Simulation summary

We ran DFT (PBEsol) on cadmium metaphosphate (CdP<sub>2</sub>O<sub>6</sub>) (C2/m, #12) and found that its mean distance between the phosphorus site and the 4 closest atoms is 1.690 angstrom.
When In2GaAl2P5 (Cm) is calculated with DFT (PBE), the mean distance between the phosphorus site and the 4 closest atoms is 2.462 angstrom.
When InGa<sub>3</sub>P<sub>4</sub> (indium gallium phosphide) (Cm, #8) is calculated with DFT (PBEsol), the mean distance between the phosphorus site and the 4 closest atoms is 2.405 angstrom.
We ran DFT (PBE) on GaIn<sub>2</sub>PSb<sub>2</sub> (Cm, #8) and found that its mean distance between the phosphorus site and the 4 closest atoms is 2.564 angstrom.
We ran DFT (PBE) on In<sub>3</sub>GaP<sub>4</sub> (indium gallium phosphide) (Cm, #8) and found that its mean distance between the phosphorus site and the 4 closest atoms is 2.533 angstrom.
We ran DFT (PBE) on InGaAlP<sub>3</sub> (indium gallium aluminum phosphide) (Cm, #8) and found that its mean distance between the phosphorus site and the 4 closest atoms is 2.451 angstrom.